Computed values

•Si≡O3 defect near the interface of SiO2 on Si-strained Si0.5Ge0.5(001), 3.6 Å into the amorphous SiO2 from interface 2, total charge 0, reaction: Si• + H2S → Si-SH + H; HISS (remark: one path at one site in one model; not checked against measurements); Ea,fwd 0.21 eV; energy of the transition state relative to the final state 0.16 eV; ΔE_rxn 0.06 eV
near-interfacial As-centered dangling bond (back-bond atoms: 2 Ga) in Al2O3-covered, As-terminated GaAs(001), 0.7 Å into the GaAs from interface 1, the upper As-terminated (001) face of GaAs against Al2O3, total charge 0, reaction: among the atoms of As-H + H2O, a step that breaks As-H and O-H and forms As-As, Al-O and H-H; r2SCAN meta-GGA (remark: one path at one site in one model; a more direct path may be much lower; not checked against measurements); Ea,fwd 0.34 eV; energy of the transition state relative to the final state 1.00 eV
an O vacancy near the interface of amorphous HfO2 on amorphous SiO2 (model 2), 5.3 Å into the amorphous SiO2 from interface 1, total charge 0, reaction: Si-Si + H2 → Si-H + H-Si; r2SCAN meta-GGA (remark: one path at one site in one model; not checked against measurements); Ea,fwd 1.81 eV; energy of the transition state relative to the final state 2.97 eV; ΔE_rxn -1.17 eV
unsaturated bond on a Si atom bonded to three other Si atoms, close to the interface of HfO2 on Si(001), 0.6 Å into the Si from interface 1, the upper (001) face of Si against HfO2, total charge 0, reaction: Si-F + H2O → Si-OH + HF; HSE06 hybrid DFT (remark: one path at one site in one model; the bonds that change differ from those named; an end point may not be fully relaxed; more than one step, with one saddle converged; not checked against measurements); Ea,fwd 0.89 eV
a Si dangling bond (backed by two O and one Si) near the interface of SiO2 on Si0.75Ge0.25(110) strained to Si, 1.4 Å into the amorphous SiO2 from interface 1, total charge 0, reaction: Si-H + HCl → Si-Cl + H2; RPBE (remark: one path at one site in one model; not checked against measurements); Ea,fwd 1.26 eV
normal Si–O bond near the SiO2/GaN interface on the (1-100) face, 1.3 Å into the amorphous SiO2 from interface 1, total charge 0, reaction: Si-O + H2O → Si-OH + H-O; r2SCAN+rVV10 (remark: one path at one site in one model; the bonds that change differ from those named; may include a change elsewhere in the stack; not checked against measurements); Ea,fwd 2.14 eV; energy of the transition state relative to the final state 2.47 eV; ΔE_rxn -0.33 eV
Si dangling bond (backed by two Si and one O) near the interface of SiO2 on Si(001) under 1.5% biaxial compression, 0.7 Å into the Si from interface 2, total charge 0, reaction: Si• + H2 → Si-H + H; LC-ωPBE (remark: one path at one site in one model; the released atom ends up bonded, not free; the same calculation in HSE06 missed its lab check); Ea,fwd 0.71 eV; energy of the transition state relative to the final state 0.63 eV; ΔE_rxn 0.08 eV
an O vacancy near the interface of amorphous La2O3 on amorphous HfO2, 2.3 Å into the amorphous HfO2 from interface 1, total charge +1, reaction: H in the O vacancy → the vacancy + H on a nearby anion; r2SCAN meta-GGA (remark: one path at one site in one model; not checked against measurements); Ea,fwd 3.53 eV; energy of the transition state relative to the final state 0.18 eV; ΔE_rxn 3.36 eV
a Si dangling bond (backed by two N and one O) near the interface of Si4O5N2 on Si(001), 1.9 Å into the amorphous Si4O5N2 from interface 1, total charge 0, reaction: Si-F + H2O → Si-OH + HF; r2SCAN+rVV10 (remark: one path at one site in one model; not checked against measurements); Ea,fwd 1.94 eV; energy of the transition state relative to the final state 1.65 eV; ΔE_rxn 0.29 eV
As DB with three Ga back bonds near the HfO2/(110) GaAs interface, 1.3 Å into the GaAs from interface 1, the upper (110) face of GaAs against HfO2, total charge +1, reaction: As-H + H in a bond of the channel → bare As + H2; HSE06 hybrid DFT (remark: one path at one site in one model; the bonds that change differ from those named; not checked against measurements); Ea,fwd 1.95 eV